formula & case & functional & remark & result \\
\hline
InGaZnO$_{4}$ quenched into the amorphous state at 3 K ps⁻¹ & Ga atom (bonded to 5 O at 1.83 to 2.21 Å), defect-free, quenched sample 1 & r2SCAN & such values missed their lab check; a learned potential made the glass & C_Q(⁷¹Ga) -13.1 MHz; quadrupole asymmetry parameter η 0.64 \\
the reaction H2O* → OH* + H* on Rh(111) & - & harmonic transition-state theory on RPBE//rev-vdW-DF2 & - & log10 of the rate constant of the forward reaction in s⁻¹ at 200 °C 3.5; log10 of the rate constant of the forward reaction in s⁻¹ at 300 °C 5.0; log10 of the rate constant of the forward reaction in s⁻¹ at 400 °C 6.1; 300 °C reverse rate constant per site at unit coverages, log10(k/s⁻¹) 7.3; common logarithm of the reaction probability per molecule striking the surface from the gas at 300 °C -9.6 \\